Computed values

- amorphous InGaZnO4 (cooled at 3 K/ps), Ga atom (neighbours O at 1.90, 1.93, 1.94, 1.98 and 1.98 Å; H at 2.11 Å; nearest metal Ga at 2.98 Å; 2.11 Å from the defect) at interstitial H (charge 0; as H on metal; nearest metals Zn at 1.7 Å, Ga at 2.1 Å, Ga at 2.6 Å, In at 2.9 Å and In at 3.3 Å): LAK on r²SCAN geometries (remark: a learned potential made the glass; the structure isn't a minimum in HSE06; the isotropic part lacks core polarization; this form is never the stable one in HSE06) ⁶⁹Ga isotropic hyperfine coupling constant -72.0 MHz, smallest-magnitude ⁶⁹Ga A-tensor principal value -60.6 MHz, intermediate-magnitude principal value of the ⁶⁹Ga hyperfine tensor -77.4 MHz, largest-magnitude principal value of the ⁶⁹Ga hyperfine tensor -78.0 MHz